Computed values

r2SCAN+rVV10 run on InGa2N3 (space group Cmc21) finished: density ρ = 6.55 g/cm^3, decomposition energy ΔE_d (compound minus competing phases) = 10 meV/atom, cohesive energy E_c = 4.37 eV atom⁻¹
r2SCAN run on MgCuGa (space group Amm2) finished: density ρ = 5.63 g/cm^3, decomposition energy ΔE_d (compound minus competing phases) = 47 meV/atom, cohesive energy E_c = 2.99 eV atom⁻¹, electronic density of states at the Fermi level N(E_F) = 0.26 per eV per atom
r2SCAN+rVV10 run on Bi3Ga4As (space group #215) finished: density ρ = 7.00 g/cm^3, decomposition energy ΔE_d (compound minus competing phases) = 47 meV/atom, cohesive energy E_c = 2.92 eV atom⁻¹, electronic density of states at the Fermi level N(E_F) = 0.03 per eV per atom
r2SCAN run on ScSr2O3 (space group #71) finished: density ρ = 5.06 g/cm^3, decomposition energy ΔE_d (compound minus competing phases) = 211 meV/atom, cohesive energy E_c = 5.60 eV atom⁻¹, electronic density of states at the Fermi level N(E_F) = 0.27 per eV per atom
r2SCAN run on Ag2MgSr (space group #194) finished: density ρ = 5.21 g/cm^3, decomposition energy ΔE_d (compound minus competing phases) = 17 meV/atom, cohesive energy E_c = 2.54 eV atom⁻¹, electronic density of states at the Fermi level N(E_F) = 0.45 per eV per atom
r2SCAN+rVV10 run on Cu2TeCl (space group #122) finished: density ρ = 5.44 g/cm^3, decomposition energy ΔE_d (compound minus competing phases) = 100 meV/atom, cohesive energy E_c = 3.28 eV atom⁻¹, electronic density of states at the Fermi level N(E_F) = 0.88 per eV per atom
r2SCAN run on WCaN3 (space group #12) finished: density ρ = 6.10 g/cm^3, decomposition energy ΔE_d (compound minus competing phases) = 103 meV/atom, cohesive energy E_c = 5.68 eV atom⁻¹
r2SCAN+rVV10 run on ZnH8C6O4 (space group #2) finished: density ρ = 2.01 g/cm^3, decomposition energy ΔE_d (compound minus competing phases) = 102 meV/atom, cohesive energy E_c = 4.72 eV atom⁻¹
r2SCAN run on Sc4C2S (space group #63) finished: density ρ = 3.61 g/cm^3, decomposition energy ΔE_d (compound minus competing phases) = 52 meV/atom, cohesive energy E_c = 5.99 eV atom⁻¹, electronic density of states at the Fermi level N(E_F) = 0.36 per eV per atom
r2SCAN run on rocksalt PaC finished: density ρ = 12.27 g/cm^3, decomposition energy ΔE_d (compound minus competing phases) = -52 meV/atom, cohesive energy E_c = 7.57 eV atom⁻¹, electronic density of states at the Fermi level N(E_F) = 0.77 per eV per atom
r2SCAN run on AlAg3 (space group #221) finished: density ρ = 8.74 g/cm^3, decomposition energy ΔE_d (compound minus competing phases) = 42 meV/atom, cohesive energy E_c = 3.07 eV atom⁻¹, electronic density of states at the Fermi level N(E_F) = 0.28 per eV per atom [expt.: AlAg3 (Mn type (cP20), P4332): density = 8.7 g/cm³]
r2SCAN+rVV10 run on InGeSe (space group #166) finished: density ρ = 5.41 g/cm^3, decomposition energy ΔE_d (compound minus competing phases) = 6 meV/atom, cohesive energy E_c = 3.57 eV atom⁻¹
r2SCAN run on Hf3GaC2 (space group P63/mmc) finished: density ρ = 11.61 g/cm^3, decomposition energy ΔE_d (compound minus competing phases) = -8 meV/atom, cohesive energy E_c = 7.15 eV atom⁻¹, electronic density of states at the Fermi level N(E_F) = 0.20 per eV per atom
r2SCAN run on MoSc5N6 (space group #12) finished: density ρ = 5.06 g/cm^3, decomposition energy ΔE_d (compound minus competing phases) = 3 meV/atom, cohesive energy E_c = 6.44 eV atom⁻¹, electronic density of states at the Fermi level N(E_F) = 0.12 per eV per atom
r2SCAN run on In3TlSe4 (space group #97) finished: density ρ = 6.28 g/cm^3, decomposition energy ΔE_d (compound minus competing phases) = 58 meV/atom, cohesive energy E_c = 3.04 eV atom⁻¹
r2SCAN run on Y3NbO7 (space group C2221) finished: density ρ = 5.35 g/cm^3, decomposition energy ΔE_d (compound minus competing phases) = 7 meV/atom, cohesive energy E_c = 7.16 eV atom⁻¹
r2SCAN run on Nb10C7 (space group #12) finished: density ρ = 7.60 g/cm^3, decomposition energy ΔE_d (compound minus competing phases) = 48 meV/atom, cohesive energy E_c = 7.52 eV atom⁻¹, electronic density of states at the Fermi level N(E_F) = 0.34 per eV per atom
r2SCAN run on ordered Mg0.5Hg0.5Se (space group #31) finished: density ρ = 5.71 g/cm^3, decomposition energy ΔE_d (compound minus competing phases) = 16 meV/atom, cohesive energy E_c = 2.66 eV atom⁻¹
r2SCAN run on TaTiC2 (space group #166) finished: density ρ = 9.86 g/cm^3, decomposition energy ΔE_d (compound minus competing phases) = 10 meV/atom, cohesive energy E_c = 7.86 eV atom⁻¹, electronic density of states at the Fermi level N(E_F) = 0.28 per eV per atom
r2SCAN run on orthorhombic CaHfO3 (space group Pnma) finished: density ρ = 6.98 g/cm^3, decomposition energy ΔE_d (compound minus competing phases) = -38 meV/atom, cohesive energy E_c = 7.05 eV atom⁻¹
r2SCAN run on SnCuLi2 (space group #216) finished: density ρ = 5.32 g/cm^3, decomposition energy ΔE_d (compound minus competing phases) = -11 meV/atom, cohesive energy E_c = 2.91 eV atom⁻¹, electronic density of states at the Fermi level N(E_F) = 0.25 per eV per atom
r2SCAN run on GaTaCo2 (space group #225) finished: density ρ = 11.85 g/cm^3, decomposition energy ΔE_d (compound minus competing phases) = -111 meV/atom, cohesive energy E_c = 5.43 eV atom⁻¹, electronic density of states at the Fermi level N(E_F) = 0.18 per eV per atom
r2SCAN run on WTi2Si6 (space group #21) finished: density ρ = 6.04 g/cm^3, decomposition energy ΔE_d (compound minus competing phases) = 4 meV/atom, cohesive energy E_c = 5.50 eV atom⁻¹, electronic density of states at the Fermi level N(E_F) = 0.25 per eV per atom
r2SCAN run on delta-MoN (space group P63mc) finished: density ρ = 9.09 g/cm^3, cohesive energy E_c = 5.72 eV atom⁻¹, electronic density of states at the Fermi level N(E_F) = 0.34 per eV per atom [expt.: MoN (hexagonal): density = 9.18 g/cm³ (theoretical density)]